First-principles data

Within DD-r²SCANH with spin-orbit coupling, zinc-blende gallium nitride is found to have an excess of the least direct gap over the band gap by DD-r2SCANH of 0.00 eV.
Within DD-r²SCANH with spin-orbit coupling, zinc-blende beryllium telluride is found to have an excess of the least direct gap over the band gap by DD-r2SCANH of 1.73 eV.
Sc2O2Se (P6_3/mmc, No. 194) was studied in DD-r²SCANH with spin-orbit coupling, where its excess of the least direct gap over the band gap by DD-r2SCANH equals 0.70 eV.
TaSbO5 (C2/c) was studied in DD-r²SCANH with spin-orbit coupling, where its excess of the least direct gap over the band gap by DD-r2SCANH equals 0.36 eV.
Within DD-r²SCANH with spin-orbit coupling, AgHgSBr (Pmma, No. 51) is found to have an excess of the least direct gap over the band gap by DD-r2SCANH of 0.30 eV.
Within DD-r²SCANH, NdAsO4 (I41/a) (remark: 4f levels left out) is found to have an excess of the least direct gap over the band gap by DD-r2SCANH of 0.00 eV.
Rh2O3(II)-type alumina was studied in DD-r²SCANH, where its excess of the least direct gap over the band gap by DD-r2SCANH equals 0.00 eV.
Ca3MoN4 (Pmn2_1, No. 31) was studied in DD-r²SCANH with spin-orbit coupling, where its excess of the least direct gap over the band gap by DD-r2SCANH equals 0.00 eV.
tribarium silicate (Ba3SiO5) (I4/mcm, No. 140) was studied in DD-r²SCANH with spin-orbit coupling, where its excess of the least direct gap over the band gap by DD-r2SCANH equals 0.03 eV.
Within DD-r²SCANH, ordered Sc0.5Al0.5N (Pmc2_1, No. 26) is found to have an excess of the least direct gap over the band gap by DD-r2SCANH of 0.02 eV.
SrBi2Nb2O9 (I4/mmm) was studied in DD-r²SCANH with spin-orbit coupling, where its excess of the least direct gap over the band gap by DD-r2SCANH equals 0.47 eV.
Within DD-r²SCANH with spin-orbit coupling, cubic silver niobate is found to have an excess of the least direct gap over the band gap by DD-r2SCANH of 0.15 eV.
Sr2NbN3 (C2/c) was studied in DD-r²SCANH with spin-orbit coupling, where its excess of the least direct gap over the band gap by DD-r2SCANH equals 0.10 eV.
Within DD-r²SCANH with spin-orbit coupling, gallium(II) sulfide (GaS) (R-3m, No. 166) is found to have an excess of the least direct gap over the band gap by DD-r2SCANH of 0.19 eV.
Within DD-r²SCANH, Sc2Ti2O7 (Fd-3m, No. 227) is found to have an excess of the least direct gap over the band gap by DD-r2SCANH of 0.02 eV.
Within DD-r²SCANH, Al4B6O15 (R3) is found to have an excess of the least direct gap over the band gap by DD-r2SCANH of 0.19 eV.
AgZn2InS4 (I-42m, No. 121) was studied in DD-r²SCANH with spin-orbit coupling, where its excess of the least direct gap over the band gap by DD-r2SCANH equals 0.00 eV.
GeNb2O6 (Cc) was studied in DD-r²SCANH with spin-orbit coupling, where its excess of the least direct gap over the band gap by DD-r2SCANH equals 0.05 eV.
Within DD-r²SCANH with spin-orbit coupling, Sn2O(PO4)2 (C2/m) is found to have an excess of the least direct gap over the band gap by DD-r2SCANH of 0.11 eV.
Within DD-r²SCANH with spin-orbit coupling, Pd3P2S8 (P-3m1) is found to have an excess of the least direct gap over the band gap by DD-r2SCANH of 0.22 eV.
Within DD-r²SCANH with spin-orbit coupling, In2HfO5 (Pnma) is found to have an excess of the least direct gap over the band gap by DD-r2SCANH of 0.04 eV.
Within DD-r²SCANH with spin-orbit coupling, Na2CaBi2Nb4O15 (Cmc21) is found to have an excess of the least direct gap over the band gap by DD-r2SCANH of 0.00 eV.
Within DD-r²SCANH with spin-orbit coupling, Cd3O(OH)4 (P-3m1) is found to have an excess of the least direct gap over the band gap by DD-r2SCANH of 0.00 eV.
Within DD-r²SCANH with spin-orbit coupling, Ag3PSe4 (Pmn21) is found to have an excess of the least direct gap over the band gap by DD-r2SCANH of 0.13 eV.
spinel CuInSnS4 (Imma, No. 74) was studied in DD-r²SCANH with spin-orbit coupling, where its excess of the least direct gap over the band gap by DD-r2SCANH equals 0.15 eV.
Within DD-r²SCANH with spin-orbit coupling, CuGaBr4 (P-42c) is found to have an excess of the least direct gap over the band gap by DD-r2SCANH of 0.00 eV.
CaCu2S2 (P-3m1, No. 164) was studied in DD-r²SCANH with spin-orbit coupling, where its excess of the least direct gap over the band gap by DD-r2SCANH equals 0.00 eV.
Within DD-r²SCANH with spin-orbit coupling, ordered Ge0.5Si0.5O2 (I-4, No. 82) is found to have an excess of the least direct gap over the band gap by DD-r2SCANH of 0.09 eV.
Within DD-r²SCANH with spin-orbit coupling, CdZn2Se3 (Cc, No. 9) is found to have an excess of the least direct gap over the band gap by DD-r2SCANH of 0.00 eV.
DyAsO4 (I41/amd) was studied in DD-r²SCANH (remark: 4f levels left out), where its excess of the least direct gap over the band gap by DD-r2SCANH equals 0.00 eV.
Within DD-r²SCANH with spin-orbit coupling, CsCu3TiSe4 (P2_1/m, No. 11) is found to have an excess of the least direct gap over the band gap by DD-r2SCANH of 0.25 eV.
Within DD-r²SCANH with spin-orbit coupling, beta-tellurium trioxide is found to have an excess of the least direct gap over the band gap by DD-r2SCANH of 0.01 eV.